Calculated properties

According to r2SCAN+rVV10, C1 In1 Ta2 (#160) (on the lattice of Hf2InC) has a density of states within about 0.2 eV of the Fermi level of 0.397 states/eV per atom and a mean Fermi velocity of 4.884 10⁵ m/s.